Simulation summary

Formula, Space group, Functional, Average plasma frequency [eV]
Ni4YAs2, P42/mnm, "r2SCAN+rVV10, from the Fermi surface", 2.81
Nb6BiS8, P-3, "r2SCAN+rVV10, from the Fermi surface", 2.24